We ran OFR2 on CrGa$_{2}$ (space group P6/mmm, No. 191) and found that its magnetic moment is 0.99 Bohr magnetons per atom.
When VNbMoP$_{3}$ (space group R3, No. 146) is calculated with PBEsol, the cell volume per atom is 14.3 Å3/atom.
We ran PBEsol on TiPt$_{2}$Ga (space group P6$_{3}$/mmc, No. 194) (remark: without LO-TO splitting) and found that its top zone-centre optical mode is 246 cm^-1.
When Ti$_{4}$Co$_{3}$Cu (space group Pmmm, No. 47) is calculated with r2SCAN+rVV10 (remark: doubtful), the average DOS within approximately ±0.2 eV of the Fermi level is 0.603 states/eV per atom, the spin polarization around the Fermi energy is 44.95 % and the largest atomic spin magnetic moment is 1.445 Bohr magnetons.
We ran AFQMC on NaLiBe$_{2}$P$_{2}$ (space group P-3m1, No. 164) and found that its atomization energy per atom is 3.421 eV per atom.
When CdZn$_{3}$Te$_{4}$ (space group P-4m2, No. 115) is calculated with MACE-MPA-0 (machine-learned potential), the E$_{form}$ is -0.49 eV per atom.
When InBAl$_{3}$N$_{5}$ (space group R3m, No. 160) is calculated with PBEsol, the lowest zone-centre optic mode frequency (negative when imaginary) is 74.98 cm^-1.
When Tl$_{3}$OI (space group Pm-3m, No. 221) is calculated with N12, the calculated energy band gap is 0.00 eV.
We ran PBEsol on Mo2GaC MAX phase (space group P63/mmc) (+1% uniaxial strain along [1-100]) and found that its average DOS within approximately ±0.2 eV of the Fermi level is 0.562 states/eV per atom, its strain energy per atom is 0.873 meV atom⁻¹ and its uniaxial stress (tension positive) is 2.198 GPa.
We ran SG4 on TiW (space group P4/nmm) and found that its cell volume per atom is 16.0 Å3/atom.
When HfVSi (space group P4/nmm, No. 129) is calculated with r²SCAN, the cell volume per atom is 15.8 Å3/atom.
We ran PBEsol on Sc2SeO (space group R-3m) (remark: without LO-TO splitting) and found that its top zone-centre optical mode is 387 cm^-1.